- Nb (Im-3m), in shear on (123) along [-1-11], other stresses relaxed: r²SCAN (remark: the structure may change to another form before the highest stress) change in volume when sheared to 17.5% strain 0.8 %, change in volume when sheared to 21% strain 1.2 %, change in volume when sheared to 22.8% strain 1.3 %, change in volume when sheared to 24.5% strain 1.5 %
- O vacancy near the amorphous Hf₀.₅Zr₀.₅O₂/amorphous SiO₂ interface, 5.6 Å into the amorphous Hf0.5Zr0.5O2 from interface 1, at a site bonded to 3 Zr, Fermi level at the VBM of amorphous Hf0.5Zr0.5O2, against O2 molecules: r²SCAN (remark: one site in one model; not converged with the cell's size; a lower structure may be missing; not checked against measurements) formation energy for a defect charge of +2 -0.77 eV
- gaseous NbCl4(NCO), name: tetrachloro(isocyanato)niobium: ωB97M-V without VV10//ωB97X-D3(BJ) (remark: not checked against measurements) static electronic polarizability (αxx + αyy + αzz)/3 19.7 Å³
- Al1 Mg1 Si1 (Pnma), averaged over orientations, single crystal with fully diffuse surfaces: RPBE + a Boltzmann size-effect model (remark: not checked against measurements; its bulk resistivity comes from a calculation that missed its lab check) square-wire resistivity at 295 K and 5 nm linewidth 56.7 μΩ cm, square-wire resistivity at 295 K and 10 nm linewidth 36.8 μΩ cm, square-wire resistivity at 295 K and 20 nm linewidth 26.7 μΩ cm, square-wire resistivity at 295 K and 50 nm linewidth 20.7 μΩ cm
- t-HfO₂ (space group P42/nmc) co-doped with 12.5% Al and 6.25% Ti on cation sites plus 3.12% compensating V_O per O site, stress-free, one quasi-random Hf26Al4Ti2O62 cell: LDA (remark: the same calculation in r2SCAN+rVV10 missed its lab check; the polar phase is strongly distorted; the tetragonal cell is distorted, and is tetragonal only on average) energy relative to the polar orthorhombic Pca2_1 phase -47.0 meV per formula unit
- wurtzite GaN with Zn on 6.25% of the cation sites and compensating vacancies on 2.08% of the N sites, stress-free, one quasi-random Ga45Zn3N47 cell, single domain: r²SCAN (remark: not checked against measurements) 33 component of the piezoelectric stress tensor e 0.76 C/m², 31 component of the piezoelectric stress tensor e -0.39 C/m², 15 component of the piezoelectric stress tensor e -0.28 C/m², e31,f -0.58 C/m²
- w-ZnO:Mg with Mg at 16.7% of cation sites, stress-free, one quasi-random Zn40Mg8O48 cell: r²SCAN+rVV10 (remark: this method missed its lab check) optical dielectric constant normal to the c-axis 3.97, ion-clamped dielectric constant parallel to c 4.04
- rhombohedral LaAlO₃, interstitial H neighboring an O vacancy, charge +1, C2 symmetry, local vibrational mode: the 2nd highest of 3: HSE06 at r²SCAN's lattice (remark: the H fills the vacancy) harmonic mode frequency ω (80-site supercell, Brillouin zone sampled at one point) 1040 cm^-1
- Ga1 In1 O4 Zn1 (P2/m), Re-for-Ga substitution, Ga and Zn ordered in rows, charge +3, spin 1/2, about Cs symmetry, nucleus: Ga with 4 O at 1.84 to 1.93 Å, 3.29 Å from the atom with the most spin: PBEsol on HSE06 geometries (remark: the isotropic part lacks core polarization) ⁶⁹Ga isotropic hyperfine coupling 145 MHz, ⁶⁹Ga anisotropic hyperfine parameter b (A∥ = a + 2b) 3.95 MHz
- freestanding rutile-type TiO₂ (P42/mnm) nanosheet with (101) faces and a thickness of 3 cation layers, bare: r²SCAN+rVV10 (remark: not checked against measurements) surface formation energy (mean of both faces) 1.59 J/m2, absolute vacuum-level difference between the two surfaces 0.00 eV
- P1 Ta1 (I4₁md), unsupported nanowire of diameter 0.49 nm with its axis along [100], made, 4 atoms per repeat, as Ta2P2: r²SCAN bond deficit of the ideal cut normalised to the bulk bond count (r_cut = 3.03 Å) 50 %, fraction of undercoordinated atoms in the ideal bulk-cut structure 100 %
- polar orthorhombic (Pca21) ZrO2 with Y on 12.5% of the cation sites and compensating vacancies on 3.12% of the O sites, stress-free, one quasi-random Zr28Y4O62 cell: r²SCAN (remark: not checked against measurements; a more distorted form of the stress-free polar phase is lower) BH 200 GPa, shear modulus (Voigt–Reuss–Hill average) 89 GPa
- free pair of neutral hydrogen and helium atoms, lowest electronic state found, relative to the separate atoms: scalar-relativistic MP2 (remark: not checked against measurements) V(r = 1.2 Å) 1.168 eV, V(r = 1.3 Å) 0.874 eV, V(r = 1.4 Å) 0.650 eV, V(r = 1.5 Å) 0.481 eV, V(r = 1.6 Å) 0.353 eV, V(r = 1.8 Å) 0.187 eV
- Ir on Ru's site in amorphous Ru46W28N26, mean over sites: r²SCAN (remark: a learned potential made the glass) QB(Ir) -0.32 e, Bader region volume of the Ir atom 16.0 Å³, on-site magnetic moment of Ir 0.0 μB, NN distance around Ir 2.04 angstrom
- hexagonal La₂O₃ (P-3m1), interstitial H neighboring a Si-for-La substitution, in its lowest form at each charge: HSE (remark: not checked against measurements) trap level Et − Ev (0/2+) 3.55 eV, pressure derivative of the (+2/0) level position above the valence-band maximum -7 meV/GPa, d[EC − ε(+2/0)]/dP 12 meV/GPa
- clean (001) surface of C54-TiSi₂, reaction Ru(tmm)(CO)3 → Ru(tmm)(CO)2* + CO* (Ru(tmm)(CO)3 = tricarbonyl(trimethylenemethane)ruthenium) at a full inhibitor layer of aniline (bound by aniline → C6H6N* + H*; 4.5 per nm²), 1.57 nm² cell, gas at 10 Pa: transition-state theory on rev-vdW-DF2//r²SCAN+rVV10 (remark: not checked against measurements; from a constrained structure, not a true saddle; the inhibitors move aside, over an unknown barrier; the slab has a lower form; with estimated vibrations) log10 of the rate constant from the adsorbed state in s⁻¹ at 250 °C -32.5